Calculated properties

Within TASK on r2SCAN geometries, hexagonal ZnO (P63mc) with Al substituting for 2.78% of the Zn atoms (1.2×10²¹ cm⁻³) (periodic neutral impurities, r2SCAN lattice of the undoped host, spin-orbit coupling neglected) (remark: not checked against measurements) is found to have a shift of the valence band edge on doping (aligned at the host's cores) of -0.034 eV, a spectral weight kept by the valence band edge of 89 %, a share of the valence band edge on Al of 0.0 %, a shift of the conduction band edge on doping (aligned at the host's cores) of -0.080 eV, a spectral weight kept by the conduction band edge of 100 % and a share of the conduction band edge on Al of 0.8 %.
The reaction O-H* + Mo(C6H6)2 → O-Mo(C6H6)(C6H6·H)* at a full inhibitor layer of acetic acid (bound by AcOH + OH* → C2H3O2* + H2O; 3.4 per nm²), less one molecule per cell, on amorphous SiO₂ with 4.1 OH per 100 Å² of surface (lateral cell area 1.45 nm², under 10 Pa of gas) was studied in transition-state theory on r2SCAN+rVV10 (remark: not checked against measurements; a spectator ligand has slipped on or left its metal; a structure isn't fully relaxed; an unconfirmed saddle; one patch of a glass that a learned potential made; the product can fall back, so it assumes a further step that takes 1 s; the slab has a lower form; with estimated vibrations), where its log10 of the net rate per site in s⁻¹, ignoring competing reactions (150 °C) equals -19.3, its log10 of the net rate per site in s⁻¹, ignoring competing reactions (250 °C) equals -18.3 and its log10 of the net rate per site in s⁻¹, ignoring competing reactions (350 °C) equals -17.6.
Within harmonic transition-state theory on rev-vdW-DF2, the surface reaction CF₂O_ads → CF₂_ads + O_ads on single-crystal Ir(211) (remark: this method missed its lab check on barriers) is found to have a log10 of the forward rate constant in s⁻¹ (200 °C) of 4.2, a log10 of the forward rate constant in s⁻¹ (300 °C) of 5.7, a log10 of the forward rate constant in s⁻¹ (400 °C) of 6.7, a log10 of the backward rate constant in s⁻¹ (300 °C, per site at unit coverages) of 0.4 and a log10 of the reaction probability per collision from the gas (300 °C) of -1.9.
Within optB88-vdW//rev-vdW-DF2, CHCCHCH(C)O* → CHCCH* + CCHO* on Mo(111) (remark: the same calculation in rev-vdW-DF2 missed its lab check) is found to have an activation barrier from the adsorbed reactant of 0.67 eV.
HCl on Si-terminated tetragonal MoSi₂(112) with 4.8 preadsorbed Si atoms/nm² (in-plane cell area 1.24 nm²) was studied in RPBE//rev-vdW-DF2 (remark: the same calculation in rev-vdW-DF2 missed its lab check on clean surfaces), where its adsorption energy (negative if bound) equals 0.08 eV and its change in adsorption energy from the clean surface (positive if weaker) equals 0.07 eV.
Within transition-state theory on optB88-vdW//r2SCAN+rVV10, the reaction SiH3(NiPr2) → SiH3* + NiPr2* (SiH3(NiPr2) = (diisopropylamino)silane) on clean Ru(0001) surface (lateral cell area 1.01 nm², under 10 Pa of gas) (remark: r2SCAN+rVV10 missed its lab check on sticking probabilities; a lower, reacted state exists; other bonds change too; with estimated vibrations) is found to have a log10 of the net rate per site in s⁻¹, ignoring competing reactions (150 °C) of 4.3, a log10 of the net rate per site in s⁻¹, ignoring competing reactions (250 °C) of 4.3, a log10 of the net rate per site in s⁻¹, ignoring competing reactions (350 °C) of 4.3 and a log10 of the net rate per site in s⁻¹, ignoring competing reactions (450 °C) of 4.2.
O at an interstitial site in amorphous In-Zn oxide (In:Zn = 1:1 at. ratio) (at a site where it rests at charge 0 as a peroxide ion, with O bonded to Zn at 2.04 Å, In at 2.19 Å, In at 2.21 Å, and O bonded to Zn at 2.16 Å, In at 2.23 Å) was studied in HISS (remark: a learned potential made the glass; not checked against measurements, and a related check on crystals missed; a single hole may be bound too weakly; one site in one model), where its effective correlation energy U equals -0.16 eV.
the gas-phase reaction e + TiCl₃(NSi₂H₆) → TiCl₂(NSi₂H₆) + Cl⁺ + 2e was studied in ωB97M-V//ωB97X-D3(BJ) (remark: not checked against measurements), where its thermochemical threshold energy at 0 K equals 16.86 eV.
an unsupported c-ZrO₂(111) film (P4̄3m, 8 cation layers) (symmetry-restricted, without adsorbates) was studied in r2SCAN+rVV10 (remark: not checked against measurements; keeps its phase only while its symmetry is held; the k-mesh can miss a band edge), where its electron affinity (from the bulk band edge, face with the higher vacuum level) equals 3.03 eV and its electron affinity (from the bulk band edge, face with the lower vacuum level) equals 2.94 eV.
Within B2GP-PLYP-D3(BJ)//ωB97X-D3(BJ), the loss of NH₂ from MoF₄(NH₂) to give MoF₄ in the gas phase (remark: not checked against measurements) is found to have a bond dissociation energy at 0 K of 3.05 eV.
Within LAK, interstitial O in a stack of monoclinic HfO2(010) between Mo(110) electrodes with 5.6 more O per nm² (distance to the outermost electrode plane 1.3 Å, interface 1, sheet density 9.4×10¹³ cm⁻²) (remark: one site in one model) is found to have a number of Bader electrons that the electrode gains from the defect of -0.99 and a Bader charge of the O atom of -1.25 e.
Within r2SCAN+rVV10, 4H hexagonal SmAlO3 (stress-free, space group P31c) (remark: not checked against measurements; the 4H hexagonal cell's phonons weren't tested) is found to have a shortest lattice constant of 5.309 Å, a middle lattice constant of 5.309 Å, a longest lattice constant of 8.807 Å, a volume per formula unit of 53.74 Å³ and a largest displacement from an ideal site of 0.36 Å.
Within LAK on r2SCAN geometries, an O atom (bonded to 2 Ga and 1 Zn; 3.84 Å from the defect) at interstitial H (charge +1; as a hydroxyl; nearest metals Zn at 2.6 Å, Zn at 2.6 Å and In at 3.1 Å) in low-density a-InGaZnO₄ model with ρ = 4.75 g·cm⁻³ (remark: such values missed their lab check; a learned potential made the glass) is found to have a quadrupole coupling C_Q of ¹⁷O of 4.42 MHz.
Within LDA, polar orthorhombic ZrO₂ (space group 29) with cation-site Y at 6.25% and compensating O vacancies on 1.56% of the O sublattice ((001)-oriented film at -1% epitaxial strain, biaxial, one Zr₃₀Y₂O₆₃ special quasirandom structure, uniform switching in which polar layers become spacers and vice versa) (remark: the same calculation in r2SCAN+rVV10 missed its lab check; real films switch at far lower fields) is found to have an intrinsic coercive field from the path's steepest slope (forward) of 8.4 MV/cm and an intrinsic coercive field from the path's steepest slope (backward) of 6.8 MV/cm.
Within HSE06 ΔSCF, an O atom (bonded to 1 Si at 1.69 Å, 1 Zr at 2.17 Å and 1 Hf at 2.24 Å; 3.7 Å from the defect's centre; 1.2 Å into the orthorhombic Hf0.5Zr0.5O2 from the interface) at an O vacancy (charge +2; 2.1 Å into the amorphous SiO2 from the interface) in a stack of orthorhombic-phase (100) Hf₀.₅Zr₀.₅O₂ on top of a-SiO₂ (remark: atoms' shifts narrowly missed their lab check; one small model of the interface; the alloy is an ordered stand-in; includes a wider rearrangement of the stack) is found to have a core-level O 1s binding-energy shift (relative to the mean line inside the orthorhombic Hf0.5Zr0.5O2 without the defect) of 1.23 eV.
the reaction Ga(NCO)₃(g) + e⁻ → Ga(NCO)₂(g) + NCO⁻(g) was studied in ωB97M-V//ωB97X-D3(BJ) (remark: not checked against measurements), where its thermochemical threshold energy at 0 K equals 0.71 eV.
rutile-structured TiO₂ with 1 scandium substituted for titanium and 1 interstitially incorporated hydrogen per 16 formula units (space group P1, lowest-energy configuration sampled, fully relaxed at zero pressure, a ≤ b in the parent rutile frame) was studied in PBEsol on r2SCAN+rVV10 geometries (remark: not checked against measurements; the rutile cell can't hold a distortion that may lower it), where its mean Born effective charge of Ti along a equals 5.98 e, its mean Born effective charge of Ti along b equals 6.09 e, its mean Born effective charge of Ti along c equals 7.37 e, its mean Born effective charge of Sc along a equals 4.49 e, its mean Born effective charge of Sc along b equals 4.62 e and its mean Born effective charge of Sc along c equals 4.97 e.
Mn on Si's site in 4H-SiC in P63mc (4H polytype, charge -1, spin 2, on the quasi-cubic site of Si, about Cs symmetry, nucleus: Si with 4 C at 1.83 to 1.90 Å, 3.09 Å from the atom with the most spin, mean of 2 alike, the lower in isotropic coupling's size of 2 such) was studied in HSE (remark: the isotropic part lacks core polarization), where its principal ²⁹Si hyperfine value (smallest in size) equals -5.09 MHz, its principal ²⁹Si hyperfine value (middle in size) equals -5.44 MHz and its principal ²⁹Si hyperfine value (largest in size) equals -6.96 MHz.
Within r²SCAN, wurtzite Al₀.₆₇Sc₀.₃₃N alloyed with Mg and Hf at 4.17% and 4.17% of the cation sites, respectively (cell and ions relaxed to zero stress, single Al₂₈Sc₁₆Hf₂Mg₂N₄₈ SQS cell) (remark: the same calculation in HSE06 missed its lab check) is found to have a calculated band gap (counting any defect levels) of 3.46 eV.
An F atom (bonded to Mo, and to Al of the surface) of intact adsorbed MoF6 on amorphous Al₂O₃ bearing 7.2 fluorine atoms per square nanometer (adsorbate coverage of 0.90 per nm²) was studied in r2SCAN ΔSCF on r2SCAN+rVV10 geometries (remark: not checked against measurements; one small patch, and a learned potential made the glass; the surface is metastable, as it has a lower form; at best metastable, as a reacted form is lower; less sure, as electrons probably drifted into a level that the hole pulls down), where its core-level F 1s binding-energy shift (relative to F bonded to Mo in gaseous MoF6) equals 0.69 eV and its final-state (screening) part of the F 1s shift (relative to F bonded to Mo in gaseous MoF6) equals -0.56 eV.
Within PBEsol on r2SCAN+rVV10 geometries, an antipolar Pbca Hf₀.₅Zr₀.₅O₂ (001) slab in vacuum (2 cation layers) (pristine surface, alternating planes of hafnium and zirconium, indexed using lattice parameters 10.0, 5.2 and 5.1 Å) (remark: not checked against measurements) is found to have an energy of the crystal that it was cut from relative to the bulk monoclinic (P21/c) phase of 41.1 meV per cation.
the gas-phase dissociative ionization e⁻ + GeHI3 → GeI3 + H⁺ + 2 e⁻ was studied in r2SCAN-D4//ωB97X-D3(BJ) (remark: not checked against measurements), where its thermochemical threshold energy at 0 K equals 16.39 eV.
Within HSE06 on r2SCAN geometries, an O atom (bonded to 4 In; 2.47 Å from the defect) at an O vacancy (charge +2; the missing O was bonded to 3 In and 1 Zn; nearest metals In at 2.5 Å, In at 2.5 Å, In at 2.6 Å, Zn at 2.7 Å and In at 3.3 Å) in amorphous In-Ga-Zn oxide (In:Ga:Zn = 10:1:1) (remark: such values missed their lab check; a learned potential made the glass) is found to have a quadrupole coupling C_Q of ¹⁷O of 2.91 MHz.
Within r2SCAN on r2SCAN+rVV10 geometries, a surface Co atom (bonded to 7 Si, and to Si of the adsorbate; 0.5 Å below the adsorbate-free surface's top heavy atom) beside intact adsorbed SiF2 on clean CoSi₂(111) with the surface stacking sequence Si/Co/Si (adsorbate coverage of 0.91 per nm²) is found to have a Bader charge of Co (ground state) of -1.15 e and a Bader charge of Co (with the core hole, counting its charge) of -0.83 e.